First-principles data

* wurtzite ZnO (space group P63mc), Ag on Zn's site next to S on O's site, charge -1, atom: Ag with 3 O at 2.27 to 2.29 Å, 1 S at 2.45 Å and 2 Zn at 2.86 to 2.87 Å, part of the defect: r2SCAN ΔSCF (remark: such values missed their lab check, which had only other elements) core-level Ag 3d binding-energy shift (relative to Ag on Zn's site at charge -1) 0.34 eV, initial-state part of the Ag 3d shift (relative to Ag on Zn's site at charge -1) 0.60 eV, final-state (screening) part of the Ag 3d shift (relative to Ag on Zn's site at charge -1) -0.26 eV
* quartz (silicon dioxide) (space group P3₂21), silver interstitial, charge +1, atom: Ag with 6 O at 2.23 to 2.61 Å, part of the defect: HSE06 ΔSCF on r2SCAN geometries (remark: such values missed their lab check, which had only other elements) core-level Ag 3d binding-energy shift (relative to Ag on Si's site at charge -1) -0.04 eV